SiH3(ads) → SiH2(ads) + H(ads) on Si-terminated Mo5Si3(110) by r2SCAN+rVV10//rev-vdW-DF2 (remark: the same calculation in rev-vdW-DF2 missed its lab check) -> activation energy (Ea) relative to the adsorbed reactant state 0.59 eV
the product complex of the gas-phase reaction Si(OCH3)3(CH2CH2CH3) + SiF(OH)(OSiH3)2 → Si(OCH3)2(CH2CH2CH3)(OSiF(OSiH3)2) + CH3OH, singlet; second reactant: a molecular model of a silanol beside a fluoride; surface modeled: silica by PW6B95-D3(BJ)//ωB97X-D3(BJ) (remark: not checked against measurements) -> enthalpy change from the free reactants at 298 K -74.2 kJ/mol
a free-standing (010) film of 6 cation layers cut from antipolar orthorhombic (Pbca) Hf0.5Zr0.5O2, indexed on a 10.0 × 5.2 × 5.1 Å cell, Hf and Zr in alternate planes, bare by r2SCAN+rVV10 (remark: not checked against measurements) -> interplanar spacing of cation planes 1 and 2, indexed from the surface with the higher vacuum energy level 2.516 Å, interplanar spacing of cation planes 2 and 3, indexed from the surface with the higher vacuum energy level 2.632 Å, interplanar spacing of cation planes 3 and 4, indexed from the surface with the higher vacuum energy level 2.618 Å, interplanar spacing of cation planes 4 and 5, indexed from the surface with the higher vacuum energy level 2.639 Å, interplanar spacing of cation planes 5 and 6, indexed from the surface with the higher vacuum energy level 2.553 Å
clean (010) face of orthorhombic NiSi (Pnma, shortest axis b), As atom (bonded to 3 H, and to Ni of the surface) of intact adsorbed AsH3, adsorbate coverage of 0.89 per nm² by r2SCAN on r2SCAN+rVV10 geometries (remark: the thin slab distorts; the surface is metastable, as it has a lower form; at best metastable, as a reacted form is lower) -> ground-state Bader charge of As 0.76 e, net Bader charge of the core-ionized arsenic atom, core-hole charge included 0.47 e, ΔN_Bader of the adsorbate (core-hole state minus ground state, overestimates charge transfer) 0.65